DFT results

Crystal & Space group & System & Functional & Result \\
\hline
marcasite ruthenium diphosphide & - & (100) biaxial strain, ε = -3% & CHGNet 0.3.0 (machine-learned potential) & strain-induced change in total energy 8.038 meV/atom; mean in-plane normal stress in the tension-positive convention -2.352 GPa \\
trigonal Co$_3$Ni$_4$Cu$_3$ & P3m1 & -3% biaxial (0001) strain at constant perpendicular cell length & PET-OMat-S (machine-learned potential) & strain-induced change in total energy 29.38 meV/atom; mean in-plane normal stress in the tension-positive convention -14.96 GPa \\
orthorhombic Sr$_3$LaTaAl$_3$O$_{12}$ & Amm2 & [100] axis strained uniaxially by -0.8% & MACE-MPA-0 (machine-learned potential) & strain-induced change in total energy 0.558 meV/atom; uniaxial tensile stress (negative in compression) -1.917 GPa \\
tetragonal Li$_6$O$_2$ClBr & P4/mmm & [001] axis strained uniaxially by +3.6% & PBEsol+D3(BJ) & strain-induced change in total energy 4.036 meV/atom; uniaxial tensile stress (negative in compression) 3.011 GPa \\
orthorhombic BaSrHfSnO$_6$ & Pmmm & [010] axis strained uniaxially by +0.8% & r2SCAN & strain-induced change in total energy 0.710 meV/atom; uniaxial tensile stress (negative in compression) 2.023 GPa \\
rhombohedral BaTiO3 & R3m & +1% biaxial strain in the (0001) plane & PET-MAD-S 1.6+D3(BJ) (machine-learned potential) & strain-induced change in total energy 2.465 meV/atom; mean in-plane normal stress in the tension-positive convention 2.983 GPa \\
cubic diamond (carbon) & - & +2% biaxial (001) strain at constant perpendicular cell length & GFN1-xTB (tight binding) & strain-induced change in total energy 17.73 meV/atom; mean in-plane normal stress in the tension-positive convention 24.53 GPa \\
monoclinic Sc$_2$TaNbO$_8$ & P2 & -2.25% uniaxial deformation along [001], cell otherwise fixed & PBEsol & strain-induced change in total energy 6.122 meV/atom; uniaxial tensile stress (negative in compression) -6.980 GPa \\
TiN (titanium(III) nitride) & - & [001] axis strained uniaxially by -2% & GFN1-xTB (tight binding) & strain-induced change in total energy 3.171 meV/atom; uniaxial tensile stress (negative in compression) -5.786 GPa \\
tetragonal RuCoNi$_2$Si$_8$ & P4mm & (001) biaxial strain, ε = +0.5% & PET-OMat-S (machine-learned potential) & strain-induced change in total energy 0.237 meV/atom; mean in-plane normal stress in the tension-positive convention 0.555 GPa \\
monoclinic ZrWO$_5$ & Pm & (100) biaxial strain, ε = -1.5% & PET-MAD-S 1.6 (machine-learned potential) & strain-induced change in total energy 4.737 meV/atom; mean in-plane normal stress in the tension-positive convention -3.832 GPa \\
WO3 & Pm-3m & +1% biaxial strain in the (001) plane, other dimensions held & PBE & strain-induced change in total energy 4.835 meV/atom; mean in-plane normal stress in the tension-positive convention 6.191 GPa \\
monoclinic Y$_2$Sc$_3$InN$_6$ & Cm & (001) biaxial strain, ε = -2.4% & SevenNet-0 (machine-learned potential) & strain-induced change in total energy 16.05 meV/atom; mean in-plane normal stress in the tension-positive convention -8.480 GPa \\
monoclinic ZnAl$_6$SnN$_8$ & Pm & [010] axis strained uniaxially by -4.5% & SevenNet-l3i5 (machine-learned potential) & strain-induced change in total energy 19.69 meV/atom; uniaxial tensile stress (negative in compression) -12.65 GPa \\
Hf4ZrTa5Si6 & P3 & +3.6% biaxial strain in the (0001) plane, other dimensions held & PET-OMat-S (machine-learned potential) & strain-induced change in total energy 51.29 meV/atom; mean in-plane normal stress in the tension-positive convention 11.98 GPa \\
AgCuCd & Imma & +0.75% uniaxial strain along [001] & PET-OMat-S (machine-learned potential) & strain-induced change in total energy 0.103 meV/atom; uniaxial tensile stress (negative in compression) 0.252 GPa \\